Calculations on Ca6Ni8Cu8Si7H (Fm-3m) with r2SCAN meta-GGA yield a density of 5.69 g/cm³, a cohesive energy of 4.27 eV/atom and a states at Fermi level of 0.371 per eV per atom.